MS1 predicts that Ti₃CN₂(100) surface (P4/nmm, tetragonal) (9.0 Å film) (remark: doubtful: it includes the strain energy of another functional's geometry) has a γ_surf of 3.2 J/m2. PET-OMat-S (machine-learned potential) predicts that intermetallic PdCuZnAl(110) surface (F4̄3m, cubic) (10.6 Å film) has a γ_surf of 1.1 J/m2. HSE06 gives a (112̄0)-oriented surface of yttrium gallium nitride YGaN₂ (P3m1, trigonal) (3.5 Å film) a γ_surf of 0.9 J/m2. HSE06 gives a (001)-oriented surface of gold oxide AuO (C2/c, monoclinic) (5.1 Å film) (remark: doubtful: it includes the strain energy of another functional's geometry) a γ_surf of 1.1 J/m2. r²SCAN+D3(BJ)-ATM gives the (101) surface of Lu2BiO2 (I4/mmm) (10.9 Å film) a γ_surf of 1.2 J/m2. PET-MAD-S 1.6 (machine-learned potential) gives Sr₆SiSn₂(101̄0) surface (P6̄2m, hexagonal) (7.5 Å film) a γ_surf of 0.7 J/m2. PET-MAD-S 1.6 (machine-learned potential) gives the (10-10) surface of SrPdIn (P-62m) (19.6 Å film) a γ_surf of 0.8 J/m2. HSEsol predicts that a (100)-oriented surface of strontium iridium silicide SrIrSi (P4/nmm, tetragonal) (12.2 Å film) (remark: doubtful: it includes the strain energy of another functional's geometry) has a γ_surf of 1.3 J/m2.